{"compound": "WMoIrAl", "space_group": "Pmmm", "method": "PBEsol+DMFT", "theoretical band gap E_g [eV]": 0.00}
{"compound": "Rb2RuO2Cl4", "space_group": "I4/mmm", "method": "HSE06", "theoretical band gap E_g [eV]": 3.12}
{"compound": "tetragonal YCo2Si2", "space_group": "I4/mmm, No. 139", "system": "constrained to the YAu2Si2 lattice", "method": "HSE06", "theoretical band gap E_g [eV]": 0.00}
{"compound": "rhombohedral In6WO12", "space_group": "R-3, No. 148", "system": "-3.6% uniaxial deformation along [0001], cell otherwise fixed", "method": "PBE0", "theoretical band gap E_g [eV]": 4.71}